First-principles data

[LDA] CoPt [R-3m], at 10 GPa: magnetization M = 1.04 Bohr magnetons per atom [measured: CoPt (L1_0, P4/mmm) at ambient pressure: saturation moment per atom 0.95 μB (sample only partially ordered, neutron diffraction)]
[r2SCAN] CoCu2Al3 [P4/mmm]: magnetization M = 0.12 Bohr magnetons per atom
[TASK] FeNiCu2 [I-4m2]: magnetization M = 1.00 Bohr magnetons per atom
[PBEsol] Ba3NbFe2S9 [P-3m1], pressure: 2 GPa: magnetization M = 0.43 Bohr magnetons per atom
[PBEsol+SOC] Mn2PbAl [P4/mmm], on the lattice of Mn2GaAl: magnetization M = 0.64 Bohr magnetons per atom
[PBEsol] MnCu5Sb [P4/mmm]: magnetization M = 0.57 Bohr magnetons per atom
[PBEsol+U] CuMg3O4 [R-3m]: magnetization M = 0.12 Bohr magnetons per atom
[r2SCAN] Ag2CoGeSe4 [Pmn21], spins 90° spiral: magnetization M = 0.00 Bohr magnetons per atom
[PBE+U] Cs2NiGe2O6 [C2221]: magnetization M = 0.18 Bohr magnetons per atom
[r2SCAN] Sc4Mn4PbSi3 [I4mm], antiferromagnetic order between adjacent (101) planes: magnetization M = 0.00 Bohr magnetons per atom
[SCAN+rVV10] Fe3Au2 [P4/mmm]: magnetization M = 1.78 Bohr magnetons per atom
[LDA] NbVBr6 [P-31m], keeping the NbVI6 lattice: magnetization M = 0.35 Bohr magnetons per atom
[r2SCAN] MgMnCoPt [P-42m]: magnetization M = 1.30 Bohr magnetons per atom
[HSE06] FeIr3 [Pm-3m], keeping the UIr3 lattice: magnetization M = 1.24 Bohr magnetons per atom
[TPSS] VSn3S4Te4 [P3m1]: magnetization M = 0.10 Bohr magnetons per atom
[LDA] Mo2IrCo2Pt3 [Pmm2]: magnetization M = 0.38 Bohr magnetons per atom
[r2SCAN] Rb2TlRuF6 [Fm-3m]: magnetization M = 0.10 Bohr magnetons per atom
[MGGAC] LaMn2SiN [Cmcm]: magnetization M = 0.00 Bohr magnetons per atom
[PBEsol] KUCuS3 [Cmcm], +0.5% uniaxial strain parallel to [001]: magnetization M = 0.33 Bohr magnetons per atom
[HLE17] CuSnF6 [I4/m]: magnetization M = 0.12 Bohr magnetons per atom
[HSE06] CaMnSb2 [P4/nmm], +3% (001) biaxial strain, out-of-plane dimension fixed: magnetization M = 0.00 Bohr magnetons per atom
[HSE06] MnPd2Al4 [R-3m], magnetic ordering: ferromagnetic: magnetization M = 0.54 Bohr magnetons per atom
[MS-PBEl] FeRu4In5 [P4/mmm], pressure: 10 GPa: magnetization M = 0.26 Bohr magnetons per atom
[r²SCAN+SOC] CoCuAs [P4/nmm]: magnetization M = 0.21 Bohr magnetons per atom